DFT results

Formula; Space group; Theory; E_g (HSE06, freestanding monolayer) [eV]
carbon (C); No. 71; the single-layer tool (HSE06, on r²SCAN+rVV10's structure); 1.53
CuZnGa2Al(NH3)Se5S; No. 31; HSE; 0.96
Tl2Ge7S8; No. 14; HSE; 1.59
BaPbI; No. 166; HSE; 0.36
Mo2CCl2; No. 164; the single-layer tool (HSE06, on r²SCAN+rVV10's structure); 1.32